LDA (VWN) gives Cd2Ag3 (Immm) (-1.5% uniaxial strain along [001]) a calculated energy gap of 0.00 eV.
r²SCAN predicts that MoNi6In intermetallic (P4/mmm, tetragonal) has a DOS within ~0.2 eV of EF of 0.844 states/eV per atom.